First-principles data

r2SCAN+rVV10 shifted to the HSE06 gap run on Cs3K2AgSb2 [R-3m] finished: index of refraction at 589 nm for light polarized perpendicular to the c-axis = 3.04, n_c(589 nm) = 3.80
r2SCAN shifted to the HSE06 gap run on CaPuO2I [P2_1/m] finished: index of refraction at 38° to the a-axis for a wavelength of 589 nm = 1.97, refractive index n for 589 nm light polarised at 24° to the c axis = 2.01, refractive index n along [010] at λ = 589 nm = 2.07
r2SCAN+U shifted to the HSE06 gap run on Cs2RbV3F12 [P-1] finished: refractive index n for 589 nm light polarised at 11° to the c axis = 1.52, index of refraction at 589 nm along a principal axis tilted 20° from b = 1.52, refractive index nearly perpendicular to (100) at a wavelength of 589 nm = 1.56
r2SCAN shifted to the HSE06 gap run on GaAlO3 [Pna2_1] finished: index of refraction for a-polarized light (589 nm) = 1.82, refractive index n along [010] at λ = 589 nm = 1.81, n_c(589 nm) = 1.81
r2SCAN+rVV10 shifted to the HSE06 gap run on Zn2PdCl8 [C2/m] finished: index of refraction at 29° to the a-axis for a wavelength of 589 nm = 2.95, refractive index n along [010] at λ = 589 nm = 3.63, refractive index n for 589 nm light polarised at 30° to the c axis = 4.21
r2SCAN+rVV10 shifted to the HSE06 gap run on Cs2SbCl4F2 [P-1] finished: index of refraction at 589 nm along a principal axis tilted 56° from b = 1.37, refractive index n for 589 nm light polarised at 52° to the c axis = 1.68, index of refraction at 36° to the a-axis for a wavelength of 589 nm = 1.88
r2SCAN shifted to the HSE06 gap + SOC run on CsTlPb2Br6 [R3] finished: index of refraction at 589 nm for light polarized perpendicular to the c-axis = 2.43, n_c(589 nm) = 2.38
r2SCAN shifted to the HSE06 gap run on Rb2NaHgF6 [I4/m] finished: index of refraction at 589 nm for light polarized perpendicular to the c-axis = 1.51, n_c(589 nm) = 1.19
r2SCAN+U shifted to the HSE06 gap run on YVO3 [Imma] finished: index of refraction for a-polarized light (589 nm) = 2.44, refractive index n along [010] at λ = 589 nm = 2.10, n_c(589 nm) = 2.50
r2SCAN+rVV10 shifted to the HSE06 gap run on FrCl5 [C2/m] finished: refractive index n along [010] at λ = 589 nm = 1.61, refractive index n for 589 nm light polarised at 15° to the c axis = 2.15, index of refraction at 51° to the a-axis for a wavelength of 589 nm = 2.58
r2SCAN shifted to the HSE06 gap run on LiPoO2Br [P21/m] finished: refractive index n for 589 nm light polarised at 36° to the c axis = 2.13, index of refraction at 36° to the a-axis for a wavelength of 589 nm = 2.23, refractive index n along [010] at λ = 589 nm = 2.24
r2SCAN+rVV10 shifted to the HSE06 gap run on TlCuPuSe3 [Cmcm] finished: index of refraction for a-polarized light (589 nm) = 2.88, refractive index n along [010] at λ = 589 nm = 2.71, n_c(589 nm) = 2.28
r2SCAN shifted to the HSE06 gap run on Y12Si5S28 [P1] finished: refractive index n for 589 nm light polarised at 27° to the c axis = 2.65, refractive index nearly perpendicular to (100) at a wavelength of 589 nm = 2.65, index of refraction at 589 nm along a principal axis tilted 56° from b = 2.66
r2SCAN+rVV10 shifted to the HSE06 gap run on C16H22N2O20P4Zn3 [P-1] finished: index of refraction at 589 nm along a principal axis tilted 36° from b = 1.57, refractive index n for 589 nm light polarised at 39° to the c axis = 1.74, index of refraction at 50° to the a-axis for a wavelength of 589 nm = 1.79
r2SCAN shifted to the HSE06 gap run on RbRhTeO6 [P312] finished: index of refraction at 589 nm for light polarized perpendicular to the c-axis = 1.98, n_c(589 nm) = 2.09
r2SCAN+U shifted to the HSE06 gap run on V(PO4)(OH) [P-1] finished: refractive index n for 589 nm light polarised at 31° to the c axis = 1.99, index of refraction at 7° to the a-axis for a wavelength of 589 nm = 2.07, index of refraction at 589 nm along a principal axis tilted 44° from b = 2.11